Simulation summary

EAM (force field) predicts that TaMo5 (space group P-3m1, trigonal) has a G_Hill of 114.1 GPa, a Hill-averaged Young's modulus of 298.3 GPa, an elastic tensor component C11 of 408.1 GPa, an elastic tensor component C12 of 181.4 GPa, an elastic tensor component C13 of 184.7 GPa and an elastic tensor component C33 of 406.1 GPa. HSE06 hybrid DFT predicts that the ScNiP (001) surface (space group Pnma, orthorhombic) (10.5 Å film) has a calculated bandgap energy of 0.00 eV. MVS predicts that the CaLaInGa (110) surface (space group F-43m, cubic) (10.7 Å film) (remark: doubtful) has a density of states within about 0.2 eV of the Fermi energy of 0.572 states/eV per atom. PBEsol+U predicts that DyNiIn2 (space group Cmcm, orthorhombic) has a density of states within about 0.2 eV of the Fermi energy of 0.479 states/eV per atom, a spin polarization around the Fermi energy of -9.96 % and a maximum atom-resolved spin moment of 5.023 Bohr magnetons. DFT (PBEsol) gives BaIr2As2 (space group I4/mmm, tetragonal) a heat of formation of -0.65 eV/atom. r2SCAN meta-GGA predicts that the (100) surface of CuIrS2 (space group P2/m) (11.8 Å film) has an ionisation energy of 4.05 eV. mBJ predicts that BaSrTiSnO6 (space group F-43m, cubic) (remark: doubtful) has a directionally averaged hole effective mass (harmonic mean) of 1.354 mₑ. DFT (PBEsol) predicts that Pt3B2 (space group R-3c, rhombohedral) has a density of states within about 0.4 eV of the Fermi energy of 0.143 states/eV per atom, a G_Hill of 90.22 GPa, a Hill-averaged Young's modulus of 243.2 GPa, an elastic tensor component C11 of 401.4 GPa, an elastic tensor component C12 of 235.8 GPa and an elastic tensor component C13 of 226.9 GPa. HSE12s+SOC predicts that the (11-20) surface of OsTlO3 (space group R-3) (10.7 Å film) (remark: doubtful: it includes the strain energy of another functional's geometry) has a surface energy γ of 0.30 J/m². HSE06 hybrid DFT predicts that substitutional sulfur on the nitrogen site (SN) (next to 2 Hf, 2 Ta and 2 Zr) in HfZr3Ta2N6 (space group Cm, monoclinic) (1 in 18) has a density of states within about 0.4 eV of the Fermi energy of 0.282 states/eV per atom. SevenNet-0 (machine-learned potential) gives neutral antisite potassium on the sodium sublattice (KNa) in KNaMg2P2 (space group P4mm, tetragonal) (24-atom cell, from the pure elements) a formation energy E_f of -0.15 eV. HSE06+D3(BJ) gives substitutional phosphorus on the tellurium site (PTe) (site 4 of 4) in WMo3S4Te4 (space group Cm, monoclinic) (1 in 16) a calculated widest DOS gap near the Fermi level EF of 0.610 eV and a calculated energy separation between the highest filled and lowest empty states of 0.000 eV. DFT (PBEsol) gives substitutional calcium on the lanthanum site (CaLa) in LaFeIrSi2 (space group I-4m2, tetragonal) (1 in 5) a density of states within about 0.4 eV of the Fermi energy of 0.586 states/eV per atom. rev-vdW-DF2 gives hafnium(IV) telluride (space group R-3m, rhombohedral) a mean atomic volume of 30.9 Å³/atom. GAM gives a (11-20) film of RbPdF6 (about 8 Å thick (on the ordered crystal's own axes), with Br for the outermost F) an E_vac − EF of 6.03 eV. PBEsol+DMFT gives substitutional vanadium on the chromium site in CrHfCN (space group Cm, monoclinic) (1 in 8) a largest long-lived d-shell local moment in the paramagnetic state of 2.582 Bohr magnetons and a maximum instantaneous local moment of a d shell of 2.938 Bohr magnetons.